Simulation summary

compound, space group, method, result
Ge1 P1 Se1, C2, "r2SCAN+rVV10, averaged at 300 K", mean hole effective mass m_h* 1.14 m_e
Ge1 Ta3, I-4, "r2SCAN, from the Fermi surface", ⟨ω_p⟩ 1.66 eV
Pd5CdP, P4/mmm, DFT-r2SCAN, magnetization M 0.00 μ_B/atom
Zn2P2Se6, R-3, r2SCAN+rVV10, exfoliation energy per unit area 16.9 meV Å⁻²
Al4As2O9, Pbam, DFT-r2SCAN, theoretical density 3.95 g/cm³; energy relative to competing phases -3 meV/atom; crystal binding energy relative to isolated atoms 5.68 eV/atom
BaCuSi2P3, P21/m, DFT-r2SCAN, "average lattice thermal conductivity κ_L at 300 K without isotope scattering (Boltzmann transport equation, r2SCAN) 1.74 W/m-K; r2SCAN BTE 4ph share of heat-carrying phonon scattering at T = 300 K 16 %"
Ga2 Sr1, P6/mmm, isotropic Eliashberg theory in PBEsol, isotropic Eliashberg T_c 0.2 K
Li4Cd3ZnP4, P-43m, DFT-r2SCAN, theoretical density 4.27 g/cm³; energy relative to competing phases 7 meV/atom; crystal binding energy relative to isolated atoms 2.63 eV/atom